Calculated properties

crystal, space group, theory, result
thulium protactinium selenide TmPaSe₄, C2/m, r2SCAN+rVV10, valence-band density-of-states effective mass 0.84 m₀; effective density of states in the valence band at 300 K 1.9e+19 cm^-3; splitting of the top two valence bands 0.70 eV
Na2CdSnS4, I-4, r2SCAN+rVV10, Bader partial charge averaged over Na sites 0.86 e; Bader partial charge averaged over Cd sites 0.93 e; Bader partial charge averaged over Sn sites 1.62 e; Bader partial charge averaged over S sites -1.07 e
Ga2AlCrS6, C2/c, r²SCAN, K0 85 GPa
ScMgNi intermetallic, Cmcm, r²SCAN, size of the Mg NMR quadrupolar coupling CQ 6.08 MHz; highest Mg NQR frequency 1.81 MHz; principal component of the electric field gradient at the nickel site 5.95 ×10²¹ V/m²; asymmetry parameter of the electric field gradient at Ni 0.75; size of the Ni NMR quadrupolar coupling CQ 23.3 MHz; highest Ni NQR frequency 12.7 MHz
lanthanum palladium silicide LaPdSi, P2₁/c, r²SCAN, "plasma frequency ωp 1.44 eV; root-mean-square Fermi velocity 2.10 ×10⁵ m/s; ρ·λ 54.2 ×10⁻¹⁶ Ω m²; ħω_p,min 1.02 eV; maximum Drude plasma frequency 1.62 eV; ρ0λ along the best axis 43.1 ×10⁻¹⁶ Ω m²"
La2RhPt, P21/m, r²SCAN, "plasma frequency ωp 4.37 eV; root-mean-square Fermi velocity 5.82 ×10⁵ m/s; ρ·λ 15.6 ×10⁻¹⁶ Ω m²; ħω_p,min 3.89 eV; maximum Drude plasma frequency 4.73 eV; ρ0λ along the best axis 13.5 ×10⁻¹⁶ Ω m²"
YCu3Co4O12, Im-3, r2SCAN with spin–orbit coupling, r2SCAN gap with SOC 0.45 eV
potassium thallium indium bromide K₂TlInBr₆, R3, r2SCAN+rVV10, principal component of the electric field gradient at the thallium site 3.21 ×10²¹ V/m²; asymmetry parameter of the electric field gradient at Tl 0.00; principal component of the electric field gradient at the indium site 0.21 ×10²¹ V/m²; asymmetry parameter of the electric field gradient at In 0.00; size of the In NMR quadrupolar coupling CQ 3.92 MHz; highest In NQR frequency 0.653 MHz
lanthanum palladium germanide La₂Pd₆Ge, R-3m, r²SCAN, Ge 4s orbital occupancy per atom 1.3; barycentre of the filled part of the Ge 4s band referenced to the Fermi energy -9.62 eV; Ge 4p orbital occupancy per atom 2.8; barycentre of the filled part of the Ge 4p band referenced to the Fermi energy -3.64 eV
GdAu₂ intermetallic, I4/mmm, r²SCAN, d ln μ/d ln V of the magnetic moment μ 0.02; B 99.9 GPa
yttrium rhodium aluminum germanide Y₃RhAl₃Ge₂, P-62m, r²SCAN, K0 100 GPa
Sc₂TaRu₃ intermetallic, P4/mmm, r²SCAN, product of resistivity and electron mean free path along the least favourable axis 21.7 ×10⁻¹⁶ Ω m²
BaNiPdSn₂ intermetallic, I-4m2, r²SCAN, reflectance dip wavelength 650 nm; R at the reflectance dip 40 %
Sn₂OF₂, P2₁/m, r2SCAN+rVV10, Bader partial charge averaged over Sn sites 1.46 e; Bader partial charge averaged over O sites -1.32 e; Bader partial charge averaged over F sites -0.80 e
ScMg₄Pd₁₅ intermetallic, P4/mmm, r²SCAN, "optical dielectric constant (real part, 633 nm) -0.69; imaginary permittivity ε″ at 633 nm 18"
potassium actinium neptunium selenide K₃AcNp₂Se₆, C2/m, r2SCAN+rVV10, cell volume per atom 31.6 A^3/atom